Computed values

crystal; symmetry; system; functional; remark; result
the aqueous cleavage of the Hf-N bond of Hf(OH)3-NH2 (a cluster model of the oxidised surface of a nitride of Hf) by acid hydrolysis with H3O⁺; -; 3 further explicit waters, etchant at 1 mol/L, hydrolysis; r²SCAN-D4/SMD//B3LYP-D4; "this method missed its lab check; the metal has fewer neighbors than in many solids, so may react far more easily than its film; the metal may hold too few waters; ωB97M-V's barriers on metals are below measured ones"; "Gibbs energy of activation at 25 °C taken as the largest increase from the reactants or any preceding minimum 43.6 kJ mol⁻¹; common logarithm of the transition-state theory (TST) rate per bond per second in 1 molar etchant at 25 °C 5.2"
amorphous InGaZnO4 of low density (5.53 g/cm³); -; "Ga atom (bonded to 4 O; 3.69 Å from the defect) at an O vacancy (charge 0; the missing O was bonded to 2 In and 2 Ga; nearest metals Ga at 1.8 Å, In at 1.9 Å, Ga at 2.4 Å, In at 2.6 Å and Ga at 3.4 Å)"; LAK on r²SCAN geometries; "such values missed their lab check; a learned potential made the glass"; ⁷¹Ga quadrupole coupling C_Q (eQV_zz/h) 20.3 MHz
monoclinic HfO2; P21/c; Sn on Hf's site next to interstitial Cu, charge +1, atom: Sn with 7 O at 2.05 to 2.54 Å and 1 Cu at 2.54 Å, part of the defect; r²SCAN ΔSCF; such values missed their lab check, which had only other elements; "Sn 3d BE shift referenced to the tin-on-hafnium defect with charge 0 0.25 eV; initial-state Sn 3d binding-energy shift with respect to the Sn_Hf defect with charge 0 0.31 eV; core-hole screening contribution to the Sn 3d binding-energy shift with respect to substitutional Sn_Hf with charge 0 -0.06 eV"
a single H adatom on Ir(100); -; -; RPBE; not checked against measurements; adsorption energy referenced to the isolated gas-phase atom (negative if bound) -2.803 eV
Sn substituting for Ti at the (011) twin boundary in C54 TiSi2; -; one solute atom per 1.13 nm², with a the shortest axis and c the longest; DFT-PBEsol; not checked against measurements; solute segregation energy to the energetically preferred site from a substitutional site in bulk TiSi2 (negative if bound) -0.86 eV
the reaction MoF6* → MoF5* + F* on Si-terminated Mo3Si(110) precovered with 8.9 Si per nm²; -; 1.35 nm² cell; harmonic transition-state theory on rev-vdW-DF2; "this method missed its lab check on clean surfaces' barriers; may be too fast, as any rise to the separated fragments isn't counted; further bonds break past the saddle"; "log10(kf/s⁻¹) at 200 °C 9.3; log10(kf/s⁻¹) at 300 °C 9.8; log10(kf/s⁻¹) at 400 °C 10.1; base-10 logarithm of the reactive sticking coefficient at 300 °C 0.0"
cubic cobalt disilicide; Fm-3m; vacancy-assisted Rh migration, starting from Rh_Si + V_Si, lowest-energy pair with Rh moved to the Co site; PBEsol on r²SCAN geometries; "not checked against measurements; an upper bound; a lower path may be missing; activation energies built on it missed their lab check"; "migration energy for three-dimensional diffusion 2.06 eV; highest transition-state energy among the impurity hops, referenced to the ground-state impurity–vacancy complex 1.58 eV"
the reaction Ni(acac)2* → Ni(acac)* + acac* on Al/Ni-terminated NiAl(110) precovered with 21.9 Ni per nm²; -; 1.64 nm² cell, acac: acetylacetonate; harmonic transition-state theory on RPBE//rev-vdW-DF2; "may include the slab's own magnetism; only an estimate, as no saddle converged; may be too fast, as any rise to the separated fragments isn't counted"; base-10 logarithm of the reactive sticking coefficient at 300 °C -6.8
solid AlCe(OtBu)7; -; molecular crystal, space group R3, 1 formula unit per primitive cell; rev-vdW-DF2; this method missed its lab check on differences between like compounds; change in zero-point vibrational energy (ZPVE) upon sublimation -1.6 kJ mol⁻¹
cubic gallium monoarsenide; -; substitutional Be impurity at the Ga site adjacent to a substitutional O impurity at the As site, charge 0, atom: O with 3 Ga at 2.01 Å, part of the defect; PBEsol ΔSCF on r²SCAN geometries; "such values missed their lab check; one k-point can split like atoms by about 0.3 eV; less sure, as charge may have moved towards the hole"; O 1s BE shift referenced to the oxygen-on-arsenic defect with charge +1 -0.19 eV
gaseous SnH2(CO); -; name: carbonyldihydridotin; binary-encounter-Bethe (BEB) theory on G0W0 levels//ωB97X-D3(BJ); not checked against measurements; electron kinetic energy at the ionisation cross-section peak (E_peak) 60 eV
zincblende Si0.5Ge0.5; F-43m; substitutional Cu impurity at the Si site, ordered-alloy cell, N↑ − N↓ equivalent to 1 μB with defect charge 0 and 0 μB with defect charge -1; HISS; "the spin is unsure; a lower electronic state was found; the carrier changes its orbital on the way; such barriers missed their lab check, and real ones can be far lower"; non-radiative hole-capture barrier by Marcus theory, starting from charge state -1 0.08 eV